Calculated properties

| Compound | Space group | Theory | Density of states within about 0.2 eV of the Fermi level [states/eV per atom] |
|---|---|---|---|
| Zr$_{5}$Zn | No. 123 | PBEsol | 1.210 |